compound, space group, system, method, remark, result
Si, -, "C-S pair (C_i–S_Si), charge +1, spin 1/2, about Cs symmetry, nucleus: S with 1 C at 1.74 Å and 2 Si at 2.26 Å, part of the defect, 1.74 Å from the atom with the most spin", DD-PBE0 on HSE06 geometries, -, ³³S NQCC 28.8 MHz; N↑ − N↓ in the atom's Voronoi cell 0.011 electrons
gaseous SrI2, -, name: strontium diiodide, CCSD(T)//ωB97X-D3(BJ), "not checked against measurements; probably a little low, as the bonds to iodine come out too short", EA (vertical) 1.10 eV; negative-ion vertical detachment energy 1.39 eV
rutile-type TiO2 with 1 Sn substituted for Ti per 8 formula units, -, "(110) film coherently strained to RuO2, space group C2/m", r2SCAN+rVV10, not checked against measurements, calculated bandgap energy 2.34 eV
perovskite SrTiO3 with 1 Zr for Ti in 4 formula units, -, stress-free, r2SCAN+rVV10, not checked against measurements, excess energy over a mechanical mixture of 0.75 perovskite SrTiO3 and 0.25 perovskite SrZrO3 60.2 meV per formula unit
single gas-phase pair of neutral Ge and Os atoms, -, "spin-polarized (unrestricted), lowest state found", scalar-relativistic r2SCAN, -, N↑ − N↓ at 0.8 Å separation 0.00; N↑ − N↓ at 0.9 Å separation 0.00; N↑ − N↓ at 1 Å separation 0.00; N↑ − N↓ at 1.1 Å separation 0.00; N↑ − N↓ at 1.2 Å separation 0.00; N↑ − N↓ at 1.4 Å separation 2
wurtzite CdS, P6_3mc, substitutional Ge on the S site (Ge_S), HSE06, a charge may not be stable, "0–0 transition energy for hole capture starting from charge state 0 1.19 eV; relaxation energy for hole capture in charge state 0 0.49 eV; mean energy of the phonons coupled to hole capture by a centre of charge 0 19 meV; lower bound on the electron–phonon coupling strength (Huang–Rhys S) for hole capture at defect charge 0 25.6; classical barrier ΔE_b for non-radiative hole capture in the 0 charge state 0.25 eV; E_em (radiative h⁺ capture, initial charge 0) 0.70 eV"
gas-phase reaction Sb(NEtMe)3 → SbH(NEtMe)2 + MeN=CHMe, -, -, transition-state theory on ωB97M-V//PBE0-D3(BJ), not checked against measurements, log10 of the HPL rate constant k∞ in s⁻¹ at 200 °C -14.1; log10 of the HPL rate constant k∞ in s⁻¹ at 300 °C -9.3; log10 of the HPL rate constant k∞ in s⁻¹ at 400 °C -5.9
3C-SiC, F-43m, "Zn on Si's site, neutral, 2 unpaired electrons, 1e20 defects/cm³", r2SCAN + T-matrix and Boltzmann transport, "this method missed its lab check; leaves out scattering by the defect's spin or reorientation; rough, as its spin state depends on the k-points", average inverse phonon lifetime due to defects at 2 THz 1.2 ns⁻¹; average inverse phonon lifetime due to defects at 3 THz 14 ns⁻¹; average inverse phonon lifetime due to defects at 4 THz 440 ns⁻¹; average inverse phonon lifetime due to defects at 6 THz 160 ns⁻¹; average inverse phonon lifetime due to defects at 8 THz 120 ns⁻¹; average inverse phonon lifetime due to defects at 12 THz 86 ns⁻¹
gas-phase reaction MoOCl4 + cyclo[OSiH2OSiH2] → MoO(OSiH2OSiH2Cl)Cl3, -, second reactant: a molecular model of a siloxane ring of two Si; surface modeled: silica, PBE0-D3(BJ)//ωB97X-D3(BJ), "not checked against measurements; the new group bends back onto the metal, which a surface may not allow", Δ_rH(298 K) -150.2 kJ/mol
diffusion of the Al vacancy in bulk θ-CuAl2, -, -, RPBE+D4, the same calculation in r2SCAN missed its lab check, barrier to migration 0.62 eV
gaseous BF(OH2), -, name: aquafluoroboron, ωB97M-V//ωB97X-D3(BJ), not checked against measurements; the neutral has a lower form, "IP_vert 10.51 eV; adiabatic ionization energy 8.08 eV; EA (adiabatic, anion made up of loosely associated fragments) 2.28 eV"
gaseous HfOF2, -, name: difluorooxohafnium, binary-encounter-Bethe (BEB) theory on Hartree-Fock orbitals with an ωB97M-V threshold, not checked against measurements; Hartree-Fock's electronic state may differ from DFT's, maximum total electron-impact ionization cross section 7.32 Å²; E(σ_max) for electron-impact ionization 102 eV